Simulation summary

r2SCAN+U gives Na2UP2O8 in P-3 an electron mass (in the ab plane) of 12 m_e.

r2SCAN predicts that CaNi2Ga5 in Immm has a colour CIELAB (L*) of 80, a colour CIELAB (a*) of 1, a colour CIELAB (b*) of 7 and a colour CIELAB (C*) of 7.